DFT results

According to DFT-PBE, ordered In0.6Ga0.4As in Cm has a closest atom–atom distance of 2.488 Å.

According to DFT-PBE, VCrH in Cm has a closest atom–atom distance of 1.761 Å.

According to DFT-PBEsol, NbVSe4 in P2_1/c has a closest atom–atom distance of 2.473 Å.

At the DFT-PBEsol level, ordered Hf0.5Zr0.5O2 in Pc shows a closest atom–atom distance of 2.034 Å.

At the DFT-PBE level, InGa3As4 in Cm shows a closest atom–atom distance of 2.469 Å.

According to DFT-PBE, SnCu2Ag in P2_1/m has a closest atom–atom distance of 2.613 Å.

According to DFT-PBEsol, PdAuSn6Bi2 in P2 has a closest atom–atom distance of 2.760 Å.

At the DFT-PBE level, MnMgS2 in Cm (remark: not the ground state) shows a closest atom–atom distance of 2.579 Å.